Simulation summary

| Formula | Space group | Case | Functional | Remark | Result |
|---|---|---|---|---|---|
| Se-substituted 4H-SiC (P63mc, 2.78% of Si atoms replaced, dopant density 1.3×10²¹ cm⁻³) | - | periodic supercell, dopant charge state q = 0, k site next to 4 C, undoped r2SCAN cell parameters, site point group 3m, SOC not included | DFT (r2SCAN) | not checked against measurements; another form is close in energy, and other methods may prefer it | VBM shift upon doping, with host-core alignment -0.052 eV; spectral weight retained by the valence band edge 98 %; selenium character of the valence band edge 0.5 %; host-core-aligned shift of the conduction band minimum (CBM) with doping -0.103 eV; conduction-band-edge spectral weight after doping 86 %; Se share of the CB edge 14 % |
| monoclinic HfO2 | P21/c | Lu on Hf's site next to interstitial Cu, charge -1, spin 1/2, about C1 symmetry, nucleus: O with 1 Cu at 1.96 Å, 2 Hf at 2.07 to 2.11 Å and 1 Lu at 2.22 Å, 1.96 Å from the atom with the most spin | r²SCAN on HSE06 geometries | this charge is never the stable one | ¹⁷O nuclear quadrupole coupling e²Qq/h -2.55 MHz; atomic spin population (Voronoi partitioning) 0.076 electrons |
| amorphous indium gallium zinc oxide with an atomic ratio of In:Ga:Zn = 2:1:1 | - | O atom (of a hydroxyl; neighbours Zn at 2.04 Å (which has 4 O), In at 2.19 Å (5 O), In at 2.48 Å (6 O); H at 0.981 Å; 0.98 Å from the defect) at interstitial H (charge -1; as a hydroxyl; nearest metals Zn at 2.6 Å, In at 2.7 Å, In at 3.0 Å, In at 3.1 Å and In at 3.1 Å) | HSE06 ΔSCF on r²SCAN geometries | a learned potential made the glass; metals trap two of the electrons, and in HSE06 such forms are almost never as stable as charge +1; includes a lasting rearrangement of the glass; without the cell's charged background, about 0.2 eV higher per unit of positive charge | EB(O 1s) − ⟨EB(O 1s, defect-free film)⟩ 1.42 eV |
| interstitial H near the interface of monoclinic ZrO2(001) on amorphous SiO2 | - | 0.7 Å into the amorphous SiO2 from interface 1, bonded to 1 O at charge +1, bonded to 1 Si at charge -1 | hybrid DFT (HSE06) | one site in one model; its depth differs with its charge; this method missed its lab check | (+1/-1) charge transition level above the VBM of monoclinic ZrO2 4.29 eV; (+1/-1) CTL below the CBM of m-ZrO2 0.92 eV; Fermi level above the amorphous SiO2 VBM at which charge states +1 and -1 have equal formation energy 4.83 eV; CTL (+1/-1) depth below the a-SiO2 CBM 2.65 eV |
| Mn_5 cluster on TiN(111) with O at 100% of the next-layer N sites | - | not reacted with the substrate | DFT (PBEsol) | the same calculation in r2SCAN+rVV10 missed its lab check; an idealized termination | E_upright/heaped − E_flat -0.27 eV |
| C | Fd-3m, #227 | substitutional titanium dopant (TiC), charge +1, spin 1/2, about C1 symmetry, nucleus: C with 3 C at 1.46 to 1.53 Å and 1 Ti at 1.81 Å, 1.81 Å from the atom with the most spin, the higher in isotropic coupling's size of 2 such | hybrid DFT (HSE06) | - | ¹³C isotropic hyperfine parameter a_iso 23.9 MHz; anisotropic ¹³C HFC A_aniso (A∥ = A_iso + 2A_aniso) 25.7 MHz; atomic spin population (Voronoi partitioning) 0.199 electrons; Ns↑ − Ns↓ in the atom's PAW sphere 0.008 electrons; atomic p spin population ρp (PAW sphere) 0.134 electrons |
| [Mo(H2O)6]³⁺(aq) + HPO4²⁻(aq) ⇌ [Mo(HPO4)(H2O)5]⁺(aq) + H2O | - | ligand, in any protonation state: phosphate | ωB97M-V/SMD//B3LYP-D4 with no outer waters | this method missed its lab check; the method's mean absolute error on like measurements is 9.3 log units | decadic logarithm of the complexation constant at 25 °C 23.4; standard free energy of reaction (ΔG°_r, 25 °C) -133.6 kJ mol⁻¹ |
| w-AlN | - | complex of calcium replacing aluminum and titanium replacing aluminum (CaAl–TiAl), charge +1, spin 1/2, about C1 symmetry, nucleus: Al with 4 N at 1.86 to 1.94 Å, 1.94 Å from the atom with the most spin | r²SCAN on HSE06 geometries | the isotropic part lacks core polarization | ²⁷Al isotropic hyperfine coupling constant -20.6 MHz; ²⁷Al anisotropic hyperfine constant b (A∥ = a + 2b) 0.68 MHz |
| amorphous In-Ga-O with In:Ga = 3:1 | - | Ga atom (bonded to 4 O; 3.64 Å from the defect) at an O vacancy (charge +2; the missing O was bonded to 3 In; nearest metals In at 2.2 Å, In at 2.3 Å, In at 2.4 Å, Ga at 3.6 Å and Ga at 3.8 Å) | DFT (r2SCAN) | such values missed their lab check; a learned potential made the glass; includes a lasting rearrangement of the glass; the sign means little, as η is near 1 | NQCC C_Q for Ga-71 -12.4 MHz; electric-field-gradient (EFG) asymmetry η 0.97 |
| Ir(hfac)(CO)2(ads) → Ir(hfac)(CO)(ads) + CO(ads) on Ir(111) bearing 5.0 O atoms per square nanometre | - | 1.61 nm² cell, hfac: hexafluoroacetylacetonate | r²SCAN+rVV10//rev-vdW-DF2 | the same calculation in rev-vdW-DF2 missed its lab check on clean surfaces' barriers | ETS − EIS, with the adsorbed reactant as initial state 0.49 eV; apparent activation energy relative to the gas-phase reactant -2.58 eV; change in transition-state energy from the clean surface, with both energies relative to the gas 0.76 eV |
| InGaZnO4 quenched into the amorphous state at 270 K ps⁻¹ | - | O atom (bonded to 1 In and 3 Zn; 2.69 Å from the defect) at an O vacancy with one H 2.3 Å away (charge -1; as H on metal; the missing O was bonded to 2 In and 2 Zn; the metals nearest to the vacant site are Zn at 1.6 Å, In at 1.8 Å, Zn at 1.9 Å, In at 2.3 Å and Ga at 3.4 Å) | DFT (r2SCAN) | such values missed their lab check; a learned potential made the glass; it may ionize in a larger cell; metals trap two of the electrons, and in HSE06 such forms are almost never as stable as charge +1 | ¹⁷O QCC (C_Q) 2.08 MHz; electric-field-gradient (EFG) asymmetry η 0.21 |
| MgZn3Se4 | P-43m | Pt on Zn's site, an ordered alloy | r²SCAN with HSE06 band edges | - | highest thermodynamically stable charge state 1 e |
| α-cristobalite SiO2(101) with 4.9 single silanols per nm² | - | reaction O-Ge(OEt)3* + Te(SiMe3)2 → O-Ge(OEt)2(Te(SiMe3))* + SiMe3(OEt) (ligand swap with a co-reactant; following O-H* + Ge(OEt)4 → O-Ge(OEt)3* + EtOH; the grafted Ge is bonded to one O of the surface), 1.63 nm² cell | HSE06-D3(BJ)//r²SCAN+rVV10 | - | energy of the slab's lowest unoccupied state relative to the vacuum level after reaction and removal of any gas-phase product -1.31 eV |
| single Mo adatom at a densely packed step edge of Nb(110) | - | - | transition-state theory on RPBE with PBEsol's prefactor | the same calculation in r2SCAN+rVV10 missed its lab check on barriers; the adatom is metastable, as it's lower once it enters or rearranges the surface; the slab's magnetism may be an artefact | hop frequency per pathway for crossing the descending step at 25 °C 3.2e-14 s⁻¹; hop frequency per pathway for crossing the descending step at 100 °C 4.9e-09 s⁻¹; hop frequency per pathway for crossing the descending step at 250 °C 0.0040 s⁻¹; hop frequency per pathway for crossing the descending step at 400 °C 7.6 s⁻¹ |
| gaseous NiI | - | name: nickel monoiodide | binary-encounter-Bethe (BEB) theory on Hartree-Fock orbitals with an ωB97M-V threshold | not checked against measurements; its ionization threshold is unsure | 10 eV total electron ionisation (EI) cross-section 0.570 Å²; 12 eV total electron ionisation (EI) cross-section 1.72 Å² |
| short-circuited RuAl(110)/Hf0.5Zr0.5O2(001)/RuAl(110) capacitor with a ferroelectric Pca2_1 film | - | 8 cation planes thick, ordered alloy, CsCl-type RuAl strained to fit the film, abrupt single-domain model, polarization counted from cubic fluorite, with 1/2 O removed and 1/2 N added for each outermost cation at its top interface, polarized toward the top interface | LDA on r²SCAN+rVV10 geometries | not checked against measurements | out-of-plane electric field in the film (negative when opposite to the polarization) 0.2 MV/cm |